r2SCAN+rVV10 gives HfZrSe₃Te (Pm, #6) a theoretical E_LUMO − E_HOMO of 0.000 eV.
DD-r2SCANH gives a Co substitutional on Au in Ba₂AuInO₄ (P4/mmm, #123) (1 in every 4 substituted) a theoretical E_LUMO − E_HOMO of 2.790 eV, a net μ_spin per cell of 2 μB and a max. atomic spin moment m_s of 1.930 μB.